DFT results

r2SCAN+rVV10 gives tetragonal Rh₄Pt [I4/m, #87] an energy of formation of -0.02 eV per atom.
GGA-PBEsol predicts that Ta3Nb5Pt2 [Amm2] has a density of states within about 0.2 eV of the Fermi level of 1.068 states/eV per atom.
r2SCAN+rVV10 gives rhombohedral SnHfO₃ [R3m, #160] an energy of formation of -2.76 eV per atom.
GGA-PBEsol gives tetragonal ordered KLiSe₀.₅Te₀.₅ [P4mm, #99] (remark: without LO-TO splitting) a top optical phonon of 354 cm⁻¹.
r2SCANh gives cubic RbLi₂As [Fm3̄m, #225] a theoretical smallest direct gap of 2.518 eV.
PET-OMAD-S (machine-learned potential) gives BaCaC4N4S4 [C2] a shear modulus (Hill average) of 8.73 GPa, a Young's modulus (Hill average) of 23.23 GPa, a Poisson's ratio (Hill average) of 0.330, a longitudinal speed of sound in a polycrystal of 3.677 km/s, a transverse speed of sound in a polycrystal of 1.851 km/s and an elastic Debye temperature of 231.3 K.
HSE predicts that trigonal CaBePH [P3m1, #156] has a theoretical smallest direct gap of 3.063 eV and a hole mass (harmonic mean over directions) of 0.437 m_e.
r2SCAN+rVV10+SOC gives hexagonal ordered Mo₀.₂₅W₀.₇₅N₂ [P6̄m2, #187] a volume of 9.4 Å³ per atom.
GGA-PBEsol predicts that tetragonal CaRhAlSi₂ [I4̄m2, #119] has an energy of formation of -0.72 eV per atom.
r²SCAN gives monoclinic CsH₂N [Cm, #8] (+2% biaxial strain in the (100) plane) an energy relative to the unstrained cell of 0.962 meV/atom and a mean in-plane stress, positive in tension of 0.400 GPa.
GGA-PBEsol predicts that Cu2InBSe4 [I-4] (remark: doubtful) has a mean electronic relative permittivity of 11.42 and a long-wavelength refractive index (mean over directions) of 3.380.
HSE predicts that orthorhombic NaSnCl₃ [Cmc2₁, #36] has a theoretical band gap of 3.42 eV.